CaAl2C2 (P-3m1); r2SCAN+SOC (remark: The undoped crystal's own electrons and holes change the coefficient by 10 μV/K or more up to 10¹⁸ per cm³ at 900 K, and the second set's often at heavier doping and lower temperature too. Those values hang on the gap, and on giving electrons and holes the same relaxation time. r2SCAN usually makes a gap too narrow. HSE06 gives these bands a gap of 1.59 eV); σ$_{a}$/τ (undoped, 600 K): 0.00035 ×10¹⁸ per Ω m s; σ$_{a}$/τ (undoped, 900 K): 0.025 ×10¹⁸ per Ω m s; intrinsic c-axis conductivity normalised by the relaxation time τ at 600 K: 0.00013 ×10¹⁸ per Ω m s; intrinsic c-axis conductivity normalised by the relaxation time τ at 900 K: 0.0098 ×10¹⁸ per Ω m s
monoclinic PtP$_{2}$S$_{6}$ (C2); HSE06+SOC; undoped electrical conductivity over relaxation time at 900 K: 8.8e-05 ×10¹⁸ per Ω m s